First-principles data

compound	space group	system	theory	result
gaseous Si(NHEt)(NMe2)3	-	-	PBE0-D3(BJ)	closest Si-N separation between the central atom and its ligands 1.716 Å; longest silicon-nitrogen distance from centre to ligand 1.720 Å; intrinsic atomic orbital charge on the central Si 1.49 e; QTAIM charge on the central Si 3.16 e
Si3N4	P63/m	β-Si3N4-type structure, in hydrostatic tension	r²SCAN	shortest Si–N bond length at peak stress among bonds present in the unstrained crystal 1.93 Å; longest Si-N distance at maximum stress among pairs that are neighbours in the undeformed lattice 2.01 Å
gaseous Si(NH2)(NMe2)3⁺	-	doublet, cation of: aminotris(dimethylamino)silane	ωB97X-D3(BJ)	shortest center-to-ligand Si-N distance 1.676 Å; largest Si–N separation between centre and ligand 1.756 Å; smallest nitrogen–silicon–nitrogen angle 94 °; widest N–Si–N angle 116 °
gaseous Si(NMe2)3(iPr-amd)	-	iPr-amd: N,N'-diisopropylacetamidinato	PBE0-D3(BJ)	closest Si-N separation between the central atom and its ligands 1.716 Å; longest silicon-nitrogen distance from centre to ligand 3.902 Å; intrinsic atomic orbital charge on the central Si 1.47 e; QTAIM charge on the central Si 3.15 e